Computed values

Within HSE03, a (100) slab of AlGa₂Ta (I4/mmm, tetragonal) (t_film = 3.8 Å) (remark: doubtful: it includes the strain energy of another functional's geometry) is found to have a γ_surf of 1.84 J/m².
A (110) slab of AlMgPdPt (F4̄3m, cubic) (t_film = 4.4 Å) was studied in HISS (remark: doubtful: it includes the strain energy of another functional's geometry), where its γ_surf equals 1.24 J/m².
Within v2-sregTM, tetragonal dichromium boride is found to have a DOS within ~0.4 eV of EF of 0.800 states/eV per atom.
Ge₄HfLa₂Pt₃ (C222, orthorhombic) was studied in HSE06, where its DOS within ~0.4 eV of EF equals 0.294 states/eV per atom.
AuFe₂Pd₆ (Fmmm, orthorhombic) was studied in MACE-MPA-0 (machine-learned potential), where its enthalpy of formation equals -0.08 eV per atom.
Within PBEsol, NZr₂ (I4₁/amd, tetragonal) is found to have a DOS within ~0.4 eV of EF of 0.451 states/eV per atom.
Within rSCAN, a (010) slab of HgMgS₂ (Pmc2₁, orthorhombic) (t_film = 21.0 Å) (remark: doubtful: it includes the strain energy of another functional's geometry) is found to have a γ_surf of 0.26 J/m².
Within vdW-DF, V(S)× (site 2 of 4) in Ag₂AlAsS₄ (P1, triclinic) (32-atom simulation cell, with respect to the elemental phases) (remark: doubtful: it includes the strain energy of another functional's geometry) is found to have a ΔEf of 1.05 eV.
Within r2SCAN0, Ba12Ni4SiO15 (C2) is found to have a calculated maximum bandgap in the neighbourhood of the Fermi energy of 2.461 eV, a calculated ε(lowest unoccupied) − ε(highest occupied) of 2.461 eV and a maximum site-projected spin moment of 1.631 μ_B.
Within HSE06, O(N) (5-fold site) in BC₃K₂N₃ (Fdd2, orthorhombic) (sublattice concentration 1/12) (remark: doubtful: the result may have an error that comes from the set-up or the analysis) is found to have a calculated maximum bandgap in the neighbourhood of the Fermi energy of 2.440 eV.
Within HSE06, Zr(Bi)× in Bi₂TiZr₆ (P31m, trigonal) (cell size N_atoms = 27) (remark: doubtful: the average over energy may be far from the value at the Fermi level itself, and can even change the other way) is found to have a DOS within ~0.4 eV of EF of 0.600 states/eV per atom.
The (10-10) surface of CsMnBr3 (P63/mmc) (19.6 Å film) was studied in PBEsol (remark: not the ground state), where its γ_surf equals 0.09 J/m².
Within HSE06, a (100) slab of PdSi₃Sr (I4mm, tetragonal) (t_film = 4.3 Å) is found to have a DOS within ~0.2 eV of EF of 0.404 states/eV per atom.
Ir₂ZnZr (Fm3̄m, cubic) was studied in PET-OMat-S (machine-learned potential), where its enthalpy of formation equals -0.66 eV per atom.
Y4Ga2O (I4/mmm) was studied in r2SCAN+D3(BJ), where its enthalpy of formation equals -1.36 eV per atom.
A (010) slab of CuSc₃ (Pnma, orthorhombic) (t_film = 8.7 Å) was studied in PBEsol, where its work function φ equals 3.20 eV.